- Ba3Ti2SnO9 (Cmmm), -3% biaxial strain in the (001) plane, other dimensions held: DFT-PBE mean distance to the nearest neighbour 2.128 Å, shortest distance from Ti to its first shell of neighbours 1.930 Å, longest distance from Ti to its first shell of neighbours 2.044 Å
- MgCuAl2 (Cmcm), +0.75% shear strain between [100] and [010]: DFT-PBE mean distance to the nearest neighbour 2.547 Å, shortest distance from Al to its first shell of neighbours 2.513 Å, longest distance from Al to its first shell of neighbours 3.137 Å
- AuCoSn2 (P3m1), +1.5% biaxial strain in the (0001) plane, other dimensions held: DFT (r2SCAN) mean distance to the nearest neighbour 2.614 Å, shortest distance from Co to its first shell of neighbours 2.387 Å, longest distance from Co to its first shell of neighbours 2.694 Å
- HfZr₂TiO₈ (P2/m, No. 10), +2% biaxial strain in (001), no Poisson relaxation: DFT (r2SCAN) mean distance to the nearest neighbour 2.064 Å, shortest distance from Hf to its first shell of neighbours 2.105 Å, longest distance from Hf to its first shell of neighbours 2.121 Å
- Sn₄SiGe₃N₈ (P1, No. 1), with the lattice vectors of Zn₄SiGe₃N₈: DFT-PBE mean distance to the nearest neighbour 1.910 Å, mean distance from the Sn site to its 4 nearest neighbours 2.218 Å
- PtNiSi₂ (Pm, No. 6), strained +1.5% in shear between [100] and [010]: DFT (r2SCAN) mean distance to the nearest neighbour 2.325 Å, shortest distance from Ni to its first shell of neighbours 2.279 Å, longest distance from Ni to its first shell of neighbours 2.850 Å
- Mn3Sn (I4/mmm), +3.6% biaxial strain in the (001) plane, other dimensions held: DFT-PBEsol mean distance to the nearest neighbour 2.710 Å, shortest distance from Sn to its first shell of neighbours 2.710 Å, longest distance from Sn to its first shell of neighbours 2.830 Å
- lanthanum trihydride (Fm3̄m, No. 225), uniaxially strained by +1% along [110], zero transverse strain: DFT-PBE mean distance to the nearest neighbour 2.411 Å, shortest distance from La to its first shell of neighbours 2.414 Å, longest distance from La to its first shell of neighbours 2.426 Å